InMe3 adsorbed on hydroxylated wurtzite ZnO(10-10), with 3.0 terminal OH, 3.0 bridging OH and 3.0 H2O per nm², associative (non-dissociative) adsorption at 0.75 nm⁻² | r2SCAN+rVV10 (remark: a bond of the surface opens) | min. d(In–O), adsorbate In to surface O: 2.26 Å | largest change in d(In–C) from the free to the adsorbed molecule: 0.038 Å